Within transition-state theory on optB88-vdW//r2SCAN+rVV10, the reaction C2H5O* + H2 → EtOH + H* at a full inhibitor layer of ethanol (bound by EtOH → C2H5O* + ½ H2; 5.4 per nm²) on bare cobalt(0001) (1.47 nm² cell, gas at 10 Pa) (remark: r2SCAN+rVV10 missed its lab check on layers' densities and losses) is found to have a log k<sub>b</sub> (base 10, backward reaction, s⁻¹) at 250 °C of 5.5, an Arrhenius activation energy for desorption of the gaseous product at 250 °C of 0.50 eV, a log10[k<sub>des</sub>(product) (s⁻¹)] at 250 °C of 11.8 and a log10 of the reactive uptake coefficient at 250 °C of -8.3.

Within transition-state theory on r2SCAN+rVV10, the reaction [C5HF6O2]* + RuO4 → [C5HF6O2]O2RuO2* at a full inhibitor layer of hexafluoroacetylacetone (enol) (bound by Hhfac → C5HO2F6* + ½ H2; 2.5 per nm²) on bare ruthenium(0001) (1.57 nm² cell, gas at 10 Pa) (remark: not checked against measurements; with estimated vibrations) is found to have a log10 of the frequency factor for reaction of the adsorbed molecule in s⁻¹ at 250 °C of 10.9.

The reaction O-H* + Ru(tmm)(CO)3 → O-Ru(CO)3(tmm·H)* (Ru(tmm)(CO)3 = tricarbonyl(trimethylenemethane)ruthenium) at a full inhibitor layer of pyridine (bound by pyridine → C5H4N* + H*; 2.0 per nm²), less one molecule per cell, on a-MoO<sub>3</sub> surface (4.1 OH nm⁻²) representing the native oxide of molybdenum (1.46 nm² cell) was studied in rev-vdW-DF2//r2SCAN+rVV10 (remark: not checked against measurements; a structure isn't fully relaxed; from a constrained structure, not a true saddle; one patch of a glass that a learned potential made), where its transition-state level, with the zero of energy at the separated reactants equals 0.11 eV, its activation energy E<sub>a</sub> referenced to the adsorbed state equals 0.77 eV and its shift of the transition-state energy by the inhibitor, inhibited less uninhibited surface, each at its best site equals -0.07 eV.

Within transition-state theory on rev-vdW-DF2//r2SCAN+rVV10, tricarbonyl(trimethylenemethane)ruthenium adsorbed on a full inhibitor layer of thiophene (bound by thiophene → C4H3S* + ½ H2; 4.7 per nm²), less one molecule per cell, on bare copper(111) (1.48 nm² cell) (remark: not checked against measurements; the inhibitors move aside, over an unknown barrier; with estimated vibrations) is found to have a log10(k<sub>des</sub>/s⁻¹) for molecular desorption at 150 °C of 12.2.

Bis(acetylacetonato)dicarbonylruthenium adsorbed on wz-CoO(0001) with 5.7 bridging OH nm⁻², as a model of the native oxide on cobalt (1.40 nm² cell) was studied in transition-state theory on HSE06-D3(BJ)//r2SCAN+rVV10 (remark: not checked against measurements; a lower, reacted state exists), where its activation energy of non-dissociative desorption at 250 °C (Arrhenius) equals 0.94 eV, its log10(k<sub>des</sub>/s⁻¹) for molecular desorption at 150 °C equals 7.6, its log10(k<sub>des</sub>/s⁻¹) for molecular desorption at 250 °C equals 9.8, its log10(k<sub>des</sub>/s⁻¹) for molecular desorption at 350 °C equals 11.2 and its log10(k<sub>des</sub>/s⁻¹) for molecular desorption at 450 °C equals 12.2.

An inhibitor layer of benzoic acid (bound by PhCOOH → C7H5O2* + ½ H2) on bare TiN(100) (1.78 nm² cell) was studied in optB88-vdW//r2SCAN+rVV10 (remark: r2SCAN+rVV10 missed its lab check on layers' densities and losses; its electronic state is in doubt), where its saturation coverage θ<sub>sat</sub> (filled until no sites remain or further molecules gain over 1.8 eV less than the first) equals 5.6 molecules per nm².

TaCl5 adsorbed on a full inhibitor layer of aniline (bound by aniline → C6H6N* + ½ H2; 2.7 per nm²), less one molecule per cell, on bare tungsten(110) (1.48 nm² cell) was studied in transition-state theory on r2SCAN+rVV10 (remark: not checked against measurements; with estimated vibrations), where its activation energy of non-dissociative desorption at 400 °C (Arrhenius) equals 3.66 eV, its log10 of the frequency factor for molecular desorption in s⁻¹ at 400 °C equals 17.8, its log10(k<sub>des</sub>/s⁻¹) for molecular desorption at 250 °C equals -17.4, its log10(k<sub>des</sub>/s⁻¹) for molecular desorption at 400 °C equals -9.6 and its log10(k<sub>des</sub>/s⁻¹) for molecular desorption at 550 °C equals -4.6.

The reaction [C7H5O2]* + MoCl5 → Cl* + [C7H5O2]MoCl4* at a full inhibitor layer of benzoic acid (bound by PhCOOH + OH* → C7H5O2* + H2O; 4.5 per nm²), less one molecule per cell, on amorphous Al2O3 with 7.2 OH per nm² (1.11 nm² cell, gas at 10 Pa) was studied in transition-state theory on HSE06-D3(BJ)//r2SCAN+rVV10 (remark: not checked against measurements; from a constrained structure, not a true saddle; one patch of a glass that a learned potential made; the slab has a lower form; with estimated vibrations), where its base-10 logarithm of the unimolecular rate constant from the adsorbed state in s⁻¹ at 400 °C equals -5.8.

Within transition-state theory on rev-vdW-DF2//r2SCAN+rVV10, the reaction Mo(PhEt)2 → Mo(PhEt)* + PhEt (Mo(PhEt)2 = bis(ethylbenzene)molybdenum) on (101) face of α-cristobalite (SiO<sub>2</sub>) bearing 4.9 chlorine atoms per square nanometer (1.63 nm² cell, gas at 10 Pa) (remark: this method missed its lab check on sticking probabilities; a higher saddle may lie on the way; a lower path may exist; an upper limit) is found to have an Arrhenius E<sub>a</sub> of the reaction from the adsorbed state at 250 °C of 2.59 eV, a base-10 logarithm of the unimolecular rate constant from the adsorbed state in s⁻¹ at 250 °C of -11.4 and a log10 of the reactive uptake coefficient at 250 °C of -25.0.

Within transition-state theory on r2SCAN+rVV10, the reaction Ru(C6H6)(chd) → Ru(C6H6)* + chd* (Ru(C6H6)(chd) = (benzene)(1,3-cyclohexadiene)ruthenium) on pristine C54-TiSi<sub>2</sub>(001) (1.57 nm² cell, gas at 10 Pa) (remark: this method missed its lab check on sticking probabilities; from a constrained structure, not a true saddle; other bonds change too; the adsorbed molecule has a nearly broken bond; the slab has a lower form; with estimated vibrations) is found to have a log₁₀ of the net reaction rate per surface site (s⁻¹) at 150 °C, side reactions ignored of 2.9, a log₁₀ of the net reaction rate per surface site (s⁻¹) at 250 °C, side reactions ignored of 4.1, a log₁₀ of the net reaction rate per surface site (s⁻¹) at 350 °C, side reactions ignored of 4.1 and a log₁₀ of the net reaction rate per surface site (s⁻¹) at 450 °C, side reactions ignored of 4.1.

Within transition-state theory on rev-vdW-DF2//r2SCAN+rVV10, MoO2Cl2 adsorbed on a full inhibitor layer of octylphosphonic acid (bound by OctPO3H2 + NH2* → PC8H18O3* + NH3; 4.3 per nm²) on amorphous Si<sub>3</sub>N<sub>4</sub> film surface with NH<sub>2</sub> and NH site densities of 4.3 and 4.3 nm⁻², respectively (1.16 nm² cell, gas at 10 Pa) (remark: not checked against measurements; one patch of a glass that a learned potential made; the slab has a lower form; with estimated vibrations) is found to have a log10 of the equilibrium fractional coverage of the molecular (non-dissociated) precursor state at 400 °C, ignoring its reactions of -11.2.

The reaction [C2H2N3]* + HfCp(NMe2)3 → NMe2* + [C2H2N3]Hf(C5H5)(NMe2)2* (HfCp(NMe2)3 = (cyclopentadienyl)tris(dimethylamido)hafnium) at a full inhibitor layer of 1,2,4-triazole (bound by triazole + OH* → C2H2N3* + H2O; 4.2 per nm²) on a-HfO<sub>2</sub> with an OH site density of 6.7 sites/nm² (1.19 nm² cell, gas at 10 Pa) was studied in transition-state theory on optB88-vdW//r2SCAN+rVV10 (remark: not checked against measurements; an unconfirmed saddle; one patch of a glass that a learned potential made; the product can fall back, so it assumes a further step that takes 1 s; with estimated vibrations), where its log₁₀ of the net reaction rate per surface site (s⁻¹) at 150 °C, side reactions ignored equals -17.5, its log₁₀ of the net reaction rate per surface site (s⁻¹) at 250 °C, side reactions ignored equals -15.5 and its log₁₀ of the net reaction rate per surface site (s⁻¹) at 350 °C, side reactions ignored equals -14.7.

Within transition-state theory on optB88-vdW//r2SCAN+rVV10, MoCl5 adsorbed on bare β-Mo2N(001) (1.44 nm² cell) (remark: not checked against measurements; its electronic state is in doubt; r2SCAN+rVV10's magnetism here may be an artefact; the slab has a lower form) is found to have an activation energy of non-dissociative desorption at 250 °C (Arrhenius) of 6.31 eV, a log10(k<sub>des</sub>/s⁻¹) for molecular desorption at 150 °C of -55.8, a log10(k<sub>des</sub>/s⁻¹) for molecular desorption at 250 °C of -41.4, a log10(k<sub>des</sub>/s⁻¹) for molecular desorption at 350 °C of -31.7 and a log10(k<sub>des</sub>/s⁻¹) for molecular desorption at 450 °C of -24.7.

H2 adsorbed on AlN(0001), with NH2 on three in four of the top Al atoms and NH3 on the rest, carrying the product of N-H* + MoO2(acac)2 → N-MoO(OH)(acac)2* (1.00 nm² cell, gas at 10 Pa) was studied in transition-state theory on optB88-vdW//r2SCAN+rVV10 (remark: not checked against measurements; the polar slab has an unscreened field; the precursor's own reaction is doubtful; the reference surface relaxed to a lower form), where its log10 of the equilibrium fractional coverage of the molecular (non-dissociated) precursor state at 250 °C, ignoring its reactions equals -7.3.

The reaction Ru(C5H5)* + H2 → RuH* + CpH on amorphous WO3 with 4.1 OH per nm² (a model of tungsten's native oxide), carrying the product of O-H* + RuCp2 → O-Ru(C5H5)* + CpH (1.46 nm² cell, gas at 10 Pa) was studied in transition-state theory on optB88-vdW//r2SCAN+rVV10 (remark: not checked against measurements; one patch of a glass that a learned potential made; the precursor's own reaction is doubtful; the product can fall back, so it assumes a further step that takes 1 s; with estimated vibrations), where its log₁₀ of the net reaction rate per surface site (s⁻¹) at 150 °C, side reactions ignored equals -14.0, its log₁₀ of the net reaction rate per surface site (s⁻¹) at 250 °C, side reactions ignored equals -13.5, its log₁₀ of the net reaction rate per surface site (s⁻¹) at 350 °C, side reactions ignored equals -13.2 and its log₁₀ of the net reaction rate per surface site (s⁻¹) at 450 °C, side reactions ignored equals -13.0.

Within transition-state theory on optB88-vdW//r2SCAN+rVV10, MoCl5 adsorbed on a full inhibitor layer of butanethiol (bound by BuSH → C4H9S* + ½ H2; 6.5 per nm²), less one molecule per cell, on clean NiAl(110) (0.92 nm² cell, gas at 10 Pa) (remark: not checked against measurements; each molecule is taken to wait as the bound ion; the adsorbed precursor is ionized, so this holds only at about one per cell; the reference layer relaxed to a lower form; with estimated vibrations) is found to have a log10 of the equilibrium fractional coverage of the molecular (non-dissociated) precursor state at 400 °C, ignoring its reactions of -1.8.

The reaction Cl* + HfCp(NMe2)3 → NMe2* + Hf(C5H5)Cl(NMe2)2 (HfCp(NMe2)3 = (cyclopentadienyl)tris(dimethylamido)hafnium) on Cl/Si(100)-(2×1) at one Cl per dimer atom (1.18 nm² cell) was studied in rev-vdW-DF2//r2SCAN+rVV10 (remark: r2SCAN+rVV10 missed its lab check on barriers; a lower path may exist), where its transition-state level, with the zero of energy at the separated reactants equals 0.68 eV.

Within optB88-vdW//r2SCAN+rVV10, the reaction C12H28NSi* → CH2* + C11H26NSi* at a full inhibitor layer of (dimethylamino)dimethyl(octyl)silane (bound by SiMe2(nOct)(NMe2) → SiC12H28N* + ½ H2; 2.6 per nm²) on bare molybdenum(110) (1.54 nm² cell) (remark: r2SCAN+rVV10 missed its lab check on layers' densities and losses; the products may lie far above their lowest places) is found to have a reaction energy ΔE, products in the adsorbed state of 0.38 eV.

Within transition-state theory on HSE06-D3(BJ)//r2SCAN+rVV10, H2 adsorbed on hydroxylated monoclinic ZrO2(-111), with 4.5 bridging OH per nm², carrying the product of O-H* + Mo(MeCp)(CO)2(NO) → O-Mo(CO)2(NO)* + MeCpH (1.33 nm² cell, gas at 10 Pa) (remark: not checked against measurements; the reference surface relaxed to a lower form) is found to have a log10 of the equilibrium fractional coverage of the molecular (non-dissociated) precursor state at 250 °C, ignoring its reactions of -6.7.

The initial uptake of SnCl4 with no inhibitor on (2×1)-reconstructed Si(100) with each dimer atom capped by a single H compared with amorphous SiO<sub>2</sub> bearing 4.1 OH/nm² (precursor at 10 Pa) was studied in transition-state theory on rev-vdW-DF2//r2SCAN+rVV10 (no better than guessing on published processes) (remark: this method missed its lab check on sticking probabilities; first steps on ideal surfaces, not a film's selectivity; one patch of a glass that a learned potential made; the slab has a lower form; this approach missed its lab check on selectivity; uptake on H-terminated Si is rough; uptake on SiO2 may be too low), where its log10 of the uptake rate on hydrogen-terminated silicon relative to SiO<sub>2</sub> at 400 °C equals -3.7 and its log10 of the uptake rate on hydrogen-terminated silicon relative to SiO<sub>2</sub> at 550 °C equals -2.8.

Within rev-vdW-DF2//r2SCAN+rVV10, the reaction Ru(EtCp)2 → Ru(EtCp)* + EtCp* (Ru(EtCp)2 = bis(ethylcyclopentadienyl)ruthenium) at a full inhibitor layer of (dimethylamino)trimethylsilane (bound by SiMe3(NMe2) → SiC5H14N* + ½ H2; 1.9 per nm²), less one molecule per cell, on bare iridium(111) (1.59 nm² cell) (remark: not checked against measurements) is found to have an E(adsorbed products) − E(separated reactants) of -1.50 eV.